Calculated properties

Compound	Symmetry	System	Theory	Remark	Surface energy [J/m^2]
Ag₂CdGeSe₄	I-4	(103) surface plane	r²SCAN+rVV10	-	0.52
Zr6ON2	Pnnm	(120) surface	r2SCAN	-	1.82
VAl	Cmmm	(100) surface plane	r2SCAN	-	1.83
IrB	P-6m2	(30-31) surface plane	r2SCAN	-	2.10
Bi₃SnS₆	Cmc2₁	(201) surface plane	r²SCAN+rVV10	perhaps lowered by a distortion	0.39
Ti₅Nb₂Mo₅	C2/m	(101) surface plane	r2SCAN	-	2.44
ordered Cu₃Sn₀.₅Ge₀.₅	Pmm2	(100) surface plane	r2SCAN	-	1.05
Magnéli phase V5O9	P-1	(10-1) surface	r²SCAN+rVV10	-	1.35